## Cu3 O4 Y1 (Pm-3n, cubic), neutral missing O atom, supercell size: 32 atoms, reference: pure elements
DFT (r2SCAN) results
formation enthalpy: 2.72 eV

## Ag3 In1 Mg2 (P-3m1, trigonal), (10-10)-oriented surface, 4.1 Å thick layer
DFT (r2SCAN) results
average nearest-neighbor distance: 2.742 Å
z_max − z_min of the slab's atomic positions: 2.681 Å
shortest interatomic distance: 2.672 Å